compound	symmetry	functional	remark	formation energy [eV/atom]
GeHfO3	P2_1/m	DFT-LDA	doubtful: it includes the strain energy of another functional's geometry	-2.90
Sc4Te7Se	P1	PET-OMat-S (machine-learned potential)	-	-1.02
In2Al2NSb3	Amm2	PET-OMAD-S (machine-learned potential)	-	-0.05
BaO12SrTa4	P2/m	DFT (PBEsol)	-	-3.07
Zr4CuGa	I422	TM	doubtful: it includes the strain energy of another functional's geometry	-0.32
Cl6CsInPb	P312	DFT (PBEsol)	-	-1.41
La2O12Ta2Y3	C2/m	DFT (PBEsol)	-	-3.37
LiPSr	P6_3/mmc	r2SCAN meta-GGA	-	-1.16
CuF2O2Sr2	I4/mmm	DFT (PBEsol)	-	-2.69
AuCNiY2	P4/mmm	optB86b-vdW	-	-0.63
N4Sc2Zr3	P-3m1	optB88-vdW	-	-1.88
Ba2B2S5	P1	DFT (PBEsol)	-	-1.23
AlAsGa4P4	I-4m2	HSE06 hybrid DFT	-	-0.55
CdMg2Se3	Cc	DFT (PBEsol)	-	-1.00
cubic Na3S4Sb	-	HSE06 hybrid DFT	-	-0.84
Ba2CoCu2O2Se2	I4/mmm	DFT (PBEsol)	-	-1.31